monoclinic hafnium titanium sulfide Hf₂TiS₆ in #12, isolated sheet, 1 layer | PBE+D3(BJ) | mean nearest-neighbour (NN) spacing 2.476 Å | thickness t measured between outermost atomic centres 2.960 Å | unit cell dimension a 3.542 Å | b 18.36 Å
trigonal HgZn₂SeTe₂ in #156, (112̄0) surface plane, 4.3 Å film | GGA-PBEsol | mean nearest-neighbour (NN) spacing 2.511 Å | slab thickness between the outermost nuclei 3.107 Å | minimum interatomic distance 2.368 Å
cubic nickel copper silicide NiCuSi in #216, (110) surface plane, 5.7 Å film | GGA-PBEsol | mean nearest-neighbour (NN) spacing 2.285 Å | slab thickness between the outermost nuclei 3.910 Å | minimum interatomic distance 2.264 Å
tetragonal indium aluminum nitride InAlN₂ in #122, (110) surface plane, 5.0 Å film | GGA-PBE | mean nearest-neighbour (NN) spacing 1.900 Å | slab thickness between the outermost nuclei 3.731 Å | minimum interatomic distance 1.812 Å
tetragonal magnesium zinc oxide MgZnO₂ in #123, (110) surface plane, 4.2 Å film | GGA-PBEsol | mean nearest-neighbour (NN) spacing 2.109 Å | slab thickness between the outermost nuclei 2.250 Å | minimum interatomic distance 2.099 Å
tetragonal sodium lanthanum tin oxide NaLaSn₂O₆ in #121 | r²SCAN (remark: doubtful) | mean nearest-neighbour (NN) spacing 2.143 Å | unit cell dimension a 5.612 Å | lattice parameter c 8.184 Å
ZrMo2S6 in Cm, sheet, 1 layer | PBE+D3(BJ) | mean nearest-neighbour (NN) spacing 2.427 Å | thickness t measured between outermost atomic centres 3.094 Å | unit cell dimension a 5.723 Å
monoclinic strontium hafnium ruthenium silicide SrHfRu₄Si₄ in #12, (010) surface plane, 4.1 Å film | GGA-PBEsol | mean nearest-neighbour (NN) spacing 2.418 Å | slab thickness between the outermost nuclei 2.636 Å | minimum interatomic distance 2.293 Å
orthorhombic CsCuCl₂Br in #63, (100) surface plane, 10.8 Å film | GGA-PBEsol | mean nearest-neighbour (NN) spacing 2.640 Å | slab thickness between the outermost nuclei 10.37 Å | minimum interatomic distance 2.288 Å
monoclinic BiSbN₂F₂ in #15, isolated sheet, 2 layers | PBE+D3(BJ) | mean nearest-neighbour (NN) spacing 2.096 Å | thickness t measured between outermost atomic centres 10.64 Å | mean interlayer spacing ⟨d⟩ 5.896 Å
monoclinic Sn₃GeSe₄ in #8, isolated sheet, 2 layers | rev-vdW-DF2 | mean nearest-neighbour (NN) spacing 2.759 Å | thickness t measured between outermost atomic centres 14.94 Å | mean interlayer spacing ⟨d⟩ 8.290 Å
rhombohedral Cd₂SSe in #166, (112̄0) surface plane, 3.9 Å film | GGA-PBEsol | mean nearest-neighbour (NN) spacing 2.512 Å | slab thickness between the outermost nuclei 2.480 Å | minimum interatomic distance 2.486 Å
orthorhombic vanadium cobalt nickel silicide VCo₂NiSi₂ in #31, (100) surface plane, 5.4 Å film | GGA-PBE | mean nearest-neighbour (NN) spacing 2.284 Å | slab thickness between the outermost nuclei 4.080 Å | minimum interatomic distance 2.215 Å
orthorhombic scandium niobium silicide ScNbSi₄ in #38, (010) surface plane, 5.5 Å film | GGA-PBE | mean nearest-neighbour (NN) spacing 2.538 Å | slab thickness between the outermost nuclei 4.000 Å | minimum interatomic distance 2.401 Å
orthorhombic LiBiSeTe in #31, (100) surface plane, 6.7 Å film | GGA-PBEsol | mean nearest-neighbour (NN) spacing 2.776 Å | slab thickness between the outermost nuclei 4.741 Å | minimum interatomic distance 2.530 Å
Hf2CoAuSn2 in R3m, (11-20) surface, 4.4 Å film | GGA-PBEsol | mean nearest-neighbour (NN) spacing 2.499 Å | slab thickness between the outermost nuclei 2.799 Å | minimum interatomic distance 2.296 Å
hexagonal Ni₃Sn, (0001) surface plane, 10.5 Å film | GGA-PBEsol | mean nearest-neighbour (NN) spacing 2.514 Å | slab thickness between the outermost nuclei 8.717 Å | minimum interatomic distance 2.477 Å
hexagonal sodium tin nitride NaSnN in #186, (112̄0) surface plane, 5.0 Å film | GGA-PBEsol | mean nearest-neighbour (NN) spacing 2.149 Å | slab thickness between the outermost nuclei 3.780 Å | minimum interatomic distance 2.003 Å
L12 PtNi₃ in #221, (111) surface plane, 4.2 Å film | GGA-PBEsol | mean nearest-neighbour (NN) spacing 2.476 Å | slab thickness between the outermost nuclei 2.072 Å | minimum interatomic distance 2.458 Å
monoclinic tin platinum sulfide SnPtS₄ in #10, isolated sheet, 1 layer | PBE+D3(BJ) | mean nearest-neighbour (NN) spacing 2.430 Å | thickness t measured between outermost atomic centres 2.828 Å | unit cell dimension a 3.603 Å | b 6.223 Å
orthorhombic lanthanum manganese silicide LaMnSi₂ in #63, (001) surface plane, 8.1 Å film | GGA-PBE | mean nearest-neighbour (NN) spacing 2.543 Å | slab thickness between the outermost nuclei 6.276 Å | minimum interatomic distance 2.342 Å
β-Si3N4 in P63/m, (0001) surface, 7.3 Å film | r²SCAN | mean nearest-neighbour (NN) spacing 1.673 Å | slab thickness between the outermost nuclei 6.359 Å | minimum interatomic distance 1.598 Å
MnP-type ZrTe in Pnma, (001) surface, 7.0 Å film | GGA-PBE | mean nearest-neighbour (NN) spacing 2.898 Å | slab thickness between the outermost nuclei 5.905 Å | minimum interatomic distance 2.877 Å
trigonal Ge₃Si₂C in #156, (112̄0) surface plane, 5.6 Å film | GGA-PBEsol | mean nearest-neighbour (NN) spacing 2.151 Å | slab thickness between the outermost nuclei 4.743 Å | minimum interatomic distance 1.541 Å